Within transition-state theory on r2SCAN+rVV10, MoOCl4 adsorbed on a full inhibitor layer of bis(dimethylamino)dimethylsilane (bound by SiMe2(NMe2)2 + H* → SiC4H12N* + C2H7N; 2.1 per nm²), less one molecule per cell, on amorphous SiO$_{2}$ with 4.1 OH per 100 Å² of surface (1.45 nm² supercell, gas pressure 10 Pa) (remark: not checked against measurements; one patch of a glass that a learned potential made; the adsorbed precursor is ionized, so this holds only at about one per cell; the reference layer relaxed to a lower form; the slab has a lower form; with estimated vibrations) is found to have a base-10 logarithm of the equilibrium fractional coverage of the intact adsorbate at 400 °C, without reactions of -7.7.
Within transition-state theory on optB88-vdW//r2SCAN+rVV10, MoCl5 adsorbed on a full inhibitor layer of benzoic acid (bound by PhCOOH + NH2* → C7H5O2* + NH3; 4.3 per nm²) on non-crystalline Si$_{3}$N$_{4}$ with 4.3 surface NH$_{2}$ and 4.3 surface NH per square nanometer (1.16 nm² supercell, gas pressure 10 Pa) (remark: not checked against measurements; one patch of a glass that a learned potential made; the slab has a lower form; with estimated vibrations) is found to have a base-10 logarithm of the equilibrium fractional coverage of the intact adsorbate at 400 °C, without reactions of -7.4.
Within transition-state theory on rev-vdW-DF2//r2SCAN+rVV10, bis(diethylamino)silane adsorbed on a full inhibitor layer of (dimethylamino)trimethylsilane (bound by SiMe3(NMe2) → SiC5H14N* + ½ H2; 1.9 per nm²), less one molecule per cell, on bare Ru(0001) surface (1.57 nm² supercell, gas pressure 10 Pa) (remark: not checked against measurements; the inhibitors move aside, over an unknown barrier; with estimated vibrations) is found to have a base-10 logarithm of the equilibrium fractional coverage of the intact adsorbate at 250 °C, without reactions of 0.0.
HfCl4 adsorbed on a full inhibitor layer of 1,2,4-triazole (bound by triazole → C2H3N3*; 2.7 per nm²), less one molecule per cell, on bare W(110) surface (1.48 nm² supercell, gas pressure 10 Pa) was studied in transition-state theory on rev-vdW-DF2//r2SCAN+rVV10 (remark: not checked against measurements; with estimated vibrations), where its base-10 logarithm of the equilibrium fractional coverage of the intact adsorbate at 250 °C, without reactions equals 0.0.